Computed values

At the PBE level, rhombohedral Cu3Ni [R-3m, rhombohedral] (-1% equibiaxial strain in (0001)) shows a volume of 11.4 Å³ per atom.
At the r2SCAN level, trigonal Al3Cu2 [P-3m1, trigonal] (+0.8% equibiaxial strain in (0001)) shows a volume of 14.7 Å³ per atom.